DFT results

Crystal & Space group & System & Theory & Result \\
\hline
Al2GaN5Sc2 & Imm2, #44 & neutral Al_Sc (site 1 of 2), cell size N_atoms = 50 & hybrid DFT (HSE06) & theoretical widest DOS gap near the Fermi level EF 3.677 eV; theoretical energy separation between the highest filled and lowest empty states 3.677 eV \\
Br2ClIn2K(110) surface & I4/mmm, #139 & 12.9 Å thick layer & PET-MAD-S 1.6 (machine-learned potential) & surface formation energy 0.03 J/m2 \\